First-principles data

r2SCAN with HSE06 band edges gives Mo3Si/a-ZrO2 (remark: a learned potential made the glass; doubtful) a hole barrier of 3.742 eV. r2SCAN with hybrid band edges predicts that amorphous Er0.6Al0.4O1.09N0.27 on GaN (remark: a learned potential made the glass; 4f levels left out) has a hole barrier of 0.166 eV. r2SCAN with HSE06 band edges predicts that largely disordered Al3Ni/a-HfO2, interfacial oxygen 2 nm⁻² (remark: a learned potential made the glass; doubtful) has a hole barrier of 4.479 eV. r2SCAN with hybrid band edges gives the interface between a-Zr0.9P0.1O2.05 and 4H-SiC (remark: a learned potential made the glass) a hole barrier of 2.207 eV. r2SCAN+rVV10 with HSE06 band edges predicts that PtSe2(0001) [P-3m1] on Bi2Se3(0001) [R-3m] (remark: this method failed a lab check: a barrier's change between two metals on one substrate) has a hole barrier of 0.69 eV. r2SCAN with HSE06 band edges gives AlTi/a-ZrO2 (remark: a learned potential made the glass; doubtful) a hole barrier of 4.126 eV. r2SCAN with hybrid band edges gives the interface between a-Ge0.9Al0.1O1.95 and 4H-SiC (remark: a learned potential made the glass) a hole barrier of 3.553 eV. r2SCAN with hybrid band edges predicts that the interface between a-Si0.9Dy0.1O1.19N0.51 and 4H-SiC (remark: a learned potential made the glass; 4f levels left out) has a hole barrier of 1.611 eV. r2SCAN with hybrid band edges predicts that the interface between a-Hf0.9Ta0.1O1.49N0.37 and GaN (remark: a learned potential made the glass) has a hole barrier of 0.431 eV. r2SCAN with HSE06 band edges gives Mo3Ga on amorphous SiO2 (remark: a learned potential made the glass; doubtful) a hole barrier of 5.095 eV. r2SCAN with hybrid band edges gives amorphous Zr0.6Ta0.4O2.2 on 4H-SiC (remark: a learned potential made the glass) a hole barrier of 2.021 eV. r2SCAN with hybrid band edges predicts that the interface between a-Al0.5Si0.5N1.17 and 4H-SiC (remark: a learned potential made the glass) has a hole barrier of -0.016 eV. r2SCAN+rVV10 with HSE06 band edges gives Pnma Ni2Si(100) on C2/m BiS2(10-1) (remark: this method failed a lab check: a barrier's change between two metals on one substrate) a hole barrier of 0.87 eV. r2SCAN with hybrid band edges predicts that amorphous PScO4 on GaN (remark: a learned potential made the glass) has a hole barrier of 1.622 eV. r2SCAN with HSE06 band edges predicts that crystalline Ag/a-ZrO2, interfacial oxygen 2 nm⁻² (remark: a learned potential made the glass; doubtful) has a hole barrier of 2.598 eV. r2SCAN with hybrid band edges gives the interface between a-Al0.5Si0.5O1.27N0.32 and GaN (remark: a learned potential made the glass) a hole barrier of 0.653 eV. r2SCAN with HSE06 band edges predicts that largely disordered BaNi/a-Al2O3, interfacial oxygen 7 nm⁻² (remark: a learned potential made the glass; doubtful) has a hole barrier of 5.209 eV. r2SCAN with HSE06 band edges predicts that ScW/a-Al2O3 (remark: a learned potential made the glass; doubtful) has a hole barrier of 4.956 eV. r2SCAN+rVV10 with HSE06 band edges predicts that Pd7Se2(10-1) [P2_1/c] on CsPbF3(100) [Pm-3m] (remark: this method failed a lab check: a barrier's change between two metals on one substrate) has a hole barrier of 0.68 eV. r2SCAN with HSE06 band edges gives PtSr on amorphous HfSiO4 (remark: a learned potential made the glass; doubtful) a hole barrier of 5.045 eV. r2SCAN with HSE06 band edges predicts that PdW/a-ZrO2 (remark: a learned potential made the glass; doubtful) has a hole barrier of 3.645 eV. r2SCAN+rVV10 with HSE06 band edges gives NbP(001) [I4_1md] on PbTe(100) [Fm-3m] (remark: this method failed a lab check: a barrier's change between two metals on one substrate) a hole barrier of 0.22 eV. r2SCAN with HSE06 band edges predicts that largely disordered LuTa/a-HfO2, interfacial oxygen 2 nm⁻² (remark: a learned potential made the glass; doubtful) has a hole barrier of 4.387 eV. r2SCAN with HSE06 band edges gives crystalline TaZr/a-ZrO2, interfacial oxygen 2 nm⁻² (remark: a learned potential made the glass; doubtful) a hole barrier of 4.166 eV. r2SCAN with HSE06 band edges predicts that Co3Hf on amorphous HfO2 (remark: a learned potential made the glass; doubtful) has a hole barrier of 4.054 eV. r2SCAN with HSE06 band edges predicts that crystalline HfMoC2/a-HfO2, interfacial oxygen 4.5 nm⁻² (remark: a learned potential made the glass; doubtful) has a hole barrier of 3.918 eV. r2SCAN with hybrid band edges gives the interface between a-Nb0.8Ge0.2O2.4 and 4H-SiC (remark: a learned potential made the glass) a hole barrier of 2.569 eV. r2SCAN with HSE06 band edges predicts that crystalline Zr3Nb/a-ZrO2, interfacial oxygen 7 nm⁻² (remark: a learned potential made the glass; doubtful) has a hole barrier of 4.307 eV. r2SCAN+rVV10 with HSE06 band edges gives 1L BiOCl supported on Cu(100) (remark: this method failed a lab check: a barrier's change between two contacts, against spectra) a hole barrier of 3.879 eV. r2SCAN with HSE06 band edges predicts that crystalline RuTa/a-ZrO2, interfacial oxygen 7 nm⁻² (remark: a learned potential made the glass; doubtful) has a hole barrier of 3.65 eV. r2SCAN with HSE06 band edges gives crystalline V3WN4/a-ZrO2, interfacial oxygen 4.5 nm⁻² (remark: a learned potential made the glass; doubtful) a hole barrier of 3.032 eV. r2SCAN+rVV10 with HSE06 band edges predicts that P4/mbm Nb3Si2(110) on I4mm Pb2ZrTiO6(100) [perovskite (110)] (remark: this method failed a lab check: a barrier's change between two metals on one substrate) has a hole barrier of 2.89 eV.